Calculated properties

At the PBEsol level, hafnium disulfide (Pca2$_{1}$, No. 29) shows a formation energy from the elements of -1.51 eV atom⁻¹.

At the LDA level, La$_{3}$Bi$_{6}$SbAs$_{2}$ (C2/m, No. 12) (-0.5% (010) biaxial strain) shows a calculated band gap of 0.00 eV.

At the HISS level, Ba$_{2}$CuAgCd$_{2}$S$_{5}$ (Cm, No. 8) shows a hole effective mass m$_{h}$* harmonically averaged over directions of 0.625 m0 and a mixing energy relative to Ba$_{2}$Cu$_{2}$Cd$_{2}$S$_{5}$ and Ba$_{2}$Ag$_{2}$Cd$_{2}$S$_{5}$ in the C2/m structure of 5.421 meV/atom.

According to PBEsol, CaBe$_{3}$ (P6$_{3}$/mmc, No. 194) (remark: doubtful: the cell and its end members may not have kept one structure) has an enthalpy of mixing ΔH$_{mix}$ with respect to pure P63/mmc beryllium and P63/mmc calcium of 239.0 meV/atom.

According to EAM (force field), L10 AuCu (+2% strain along [110], no Poisson relaxation) (remark: without LO-TO splitting) has a highest phonon wavenumber at q = 0 (without LO–TO splitting) of 188 cm-1.

According to AM05, Zr$_{3}$PbO$_{8}$ (I-42m, No. 121) (remark: doubtful) has a hole effective mass m$_{h}$* harmonically averaged over directions of 1.902 m0.

At the HSE06 level, CoCuSn$_{4}$ (P4/mmm, No. 123) shows an average DOS within approximately ±0.2 eV of the Fermi level of 0.325 states/eV per atom.

At the PBEsol level, Cu$_{4}$SnGeS$_{6}$ (Cm, No. 8) shows an a-axis length of 6.491 angstrom, a b-axis lattice constant of 11.23 angstrom, a lattice parameter c of 6.493 angstrom, a crystal density of 4.714 g/cm^3, a mean nearest-neighbor separation of 2.269 angstrom and a ∠(a, c) of the conventional cell of 108.3 deg.

At the optPBE-vdW level, Be$_{2}$ZnCdTe$_{4}$ (Pm, No. 6) shows an elastic-constant Debye temperature T$_{D}$ of 235.4 K.

According to PET-OMat-S+D3(BJ) (machine-learned potential), silicon phosphide (P-3m1, No. 164) (+1% (0001) biaxial strain) has a strain energy per atom of 2.192 meV/atom and an average in-plane stress (σ$_{xx}$ + σ$_{yy}$)/2 (tensile > 0) of 1.826 GPa.

At the PBEsol level, In2GaP2As (I-4m2) shows a lowest Γ-point phonon frequency excluding acoustic modes (imaginary reported as negative) of 53.57 cm-1, a directionally averaged lattice thermal conductivity κ$_{L}$ at 300 K of 18.79 W m⁻¹ K⁻¹, a 300 K lattice thermal conductivity (LTC) transverse to the c axis of 21.25 W m⁻¹ K⁻¹ and a directionally averaged lattice thermal conductivity at 300 K without isotope scattering of 18.96 W m⁻¹ K⁻¹.

According to PBEsol, Cu$_{2}$CdSiSe$_{2}$Te$_{2}$ (Fmm2, No. 42) has a G$_{H}$ of 23.43 GPa, an aggregate Young's modulus Y (VRH) of 62.34 GPa, a Poisson's ratio ν$_{H}$ in the Hill approximation of 0.330, an aggregate compressional wave velocity V$_{P}$ of 4.015 km s⁻¹ and a polycrystalline transverse sound velocity of 2.020 km s⁻¹.

According to r2SCAN, Al$_{3}$NAs$_{2}$ (I-4m2, No. 119) has a calculated band gap of 0.66 eV.

According to HSE06, In$_{2}$C$_{3}$N$_{6}$ (C2/m, No. 12) has a smallest first-neighbour distance of carbon of 1.178 angstrom and a longest C–neighbour distance in the first coordination sphere of 1.273 angstrom.

According to HISS, MgYCu$_{2}$ (Fm-3m, No. 225) has a volume of 18.7 Å3/atom.

At the LDA (VWN) level, Ca$_{2}$AgIn (P4/mmm, No. 123) shows an average DOS within approximately ±0.2 eV of the Fermi level of 0.659 states/eV per atom.

At the r²SCAN+D4 level, LiCa$_{2}$AgCl$_{6}$ (R3, No. 146) (remark: doubtful) shows a hole effective mass m$_{h}$* harmonically averaged over directions of 3.954 m0.

At the PET-OMat-S (machine-learned potential) level, CoPdNi$_{4}$ (P3m1, No. 156) (uniaxially strained by +2.4% along [11-20]) shows a strain energy per atom of 4.340 meV/atom and an applied uniaxial stress (σ > 0 for tension) of 4.732 GPa.

According to LDA (VWN), Ti$_{3}$Mn$_{2}$Fe (P4/mmm, No. 123) (-1.5% (001) biaxial strain) has a magnetic moment of 0.00 μB/atom.

At the r2SCAN level, InGa$_{2}$AsBi$_{2}$ (I-4m2, No. 119) shows a crystal density of 6.732 g/cm^3, a mean nearest-neighbor separation of 2.669 angstrom, an a-axis length of 4.408 angstrom, a lattice parameter c of 18.97 angstrom and an average Bi-site bond length (4 nearest neighbors) of 2.793 angstrom.

According to r²SCAN+rVV10, NiCu$_{2}$In$_{4}$ (R-3m, No. 166) has a formation energy from the elements of -0.02 eV atom⁻¹.

At the OFR2 level, TiGa (P4/mmm, No. 123) (remark: doubtful) shows an average DOS within approximately ±0.2 eV of the Fermi level of 0.803 states/eV per atom.

At the LDA level, ZrPt2SSe5 (P3m1) shows an average DOS within approximately ±0.2 eV of the Fermi level of 0.134 states/eV per atom.

According to PBEsol, CuTi$_{2}$As$_{3}$ (P-4m2, No. 115) has a volume of 15.6 Å3/atom.

At the PBEsol level, AgCdI$_{3}$ (C2/m, No. 12) shows a one-third of the trace of the high-frequency dielectric tensor of 5.565 and a long-wavelength index of refraction (isotropic average) of 2.359.

According to HSE06, Dy2O2Se (P-3m1) has a magnetic moment of 2.00 μB/atom.

At the r²SCAN+SOC level, Au$_{2}$CuSbS$_{4}$ (I-42m, No. 121) shows a calculated band gap of 0.00 eV.

At the PET-OMat-S (machine-learned potential) level, NaLi$_{3}$B$_{2}$F$_{10}$ (C2/m, No. 12) (-0.5% (001) biaxial strain) (remark: without LO-TO splitting) shows a highest phonon wavenumber at q = 0 (without LO–TO splitting) of 1054 cm-1.

According to HSE06, MgCo (P4/mmm, No. 123) has a magnetic moment of 0.86 μB/atom.

According to HSE06+D3(BJ), Ti$_{2}$Sn$_{3}$S$_{7}$Se$_{3}$ (P3m1, No. 156) (uniaxially strained by -1.5% along [11-20]) has a calculated band gap of 0.55 eV.

According to HSE06, Ca$_{4}$PBiCl$_{2}$ (P2/m, No. 10) has a mean nearest-neighbour (NN) distance of chlorine for a coordination number of 6 of 3.188 angstrom.

At the r2SCAN level, CuScTe2 (R3m) shows a calculated band gap of 0.37 eV.